Simulation summary

[r2SCAN+rVV10] KAgSe2(100) slab in P4/mbm: ionization energy = 5.7 eV
[DFT (r2SCAN)] silicon carbide(410) slab in Pbca: ionization energy = 5.6 eV; vs measured: SiC (cubic, F-43m): ionisation energy 7 eV (photoemission threshold)
[DFT (r2SCAN)] AgGeSbSe3(111) slab in P21/c: ionization energy = 5.1 eV
[r2SCAN+rVV10] yttrium scandate(01-12) slab in R-3: ionization energy = 5.0 eV
[r2SCAN+rVV10] MgZn2As2(10-11) slab in P-3m1: ionization energy = 4.3 eV
[DFT (r2SCAN)] FeAl4N5 in I-4, (120) surface: ionization energy = 5.1 eV
[DFT (r2SCAN)] Be3SiAs2Se2(118) slab in P-4m2: ionization energy = 5.7 eV
[DFT (r2SCAN)] MgAl2Nb4O10(010) slab in Pnnm: ionization energy = 2.1 eV
[r2SCAN+rVV10] ZrSn2Se4(0001) slab in R-3m: ionization energy = 5.8 eV
[DFT (r2SCAN)] MgNi3O7(0001) slab in R-3, spin-restricted: ionization energy = 8.5 eV
[r2SCAN+rVV10] As2Se2O7(100) slab in Imm2: ionization energy = 5.6 eV
[DFT (r2SCAN)] ZnSi5As2(001) slab in P-4m2: ionization energy = 4.4 eV